According to r2SCAN+rVV10, the reaction SiMe3(NMe2) → SiMe3* + NMe2* (opening one of the surface's Si-N bonds; SiMe3(NMe2) = (dimethylamino)trimethylsilane) on amorphous Si3N4 surface with 4.3 F atoms and 4.3 NH groups per nm² (surface cell area 1.16 nm²) (remark: its edge-sharing tetrahedra may be unusually reactive; one patch of a glass that a learned potential made; the slab has a lower form) has a length of the new Si-N bond in the product (shorter of two) of 1.71 Å and a length of the new Si-N bond in the product (longer of two) of 1.75 Å.